Q: What does DFT-r2SCAN give for Mn3Cl2 (P-3m1)?
A: The mean atomic volume is 20.3 Å³/atom.

Q: What does DFT-HSE06 give for Ca2HgWO6 (P21/c)?
A: The theoretical bandgap energy is 3.13 eV.

Task: estimate the DFT-HSE06 result for BaZnOTe (Cmcm).
Answer: mean atomic volume 23.7 Å³/atom

Q: What does r2SCAN+rVV10 give for rubidium gold chloride (RbAuCl3) (No. 12)?
A: The enthalpy of formation is -1.23 eV per atom.

Task: estimate the DFT-r2SCAN result for NaGaB2O5 (No. 9).
Answer: shear modulus G 12 GPa and modulus of elasticity 32 GPa

Q: What does DD-r2SCANH give for KB5O6(OH)4 (No. 41)?
A: The DD-r²SCANH E_g(min. direct) − E_g(fundamental) is 0.00 eV.

Task: estimate the DFT-PBE result for MgAg2Ga intermetallic (No. 225).
Answer: enthalpy of formation -0.15 eV per atom

Task: estimate the r2SCAN+U result for Ba3Ni2Tc2O12 (P-4m2).
Answer: maximum magnetic moment on an individual atom 1.72 μ_B, μ_0M_s 0.00 T and magnetic energy difference ΔE = E_other − E_FM (lowest-energy other order) -9 meV per magnetic atom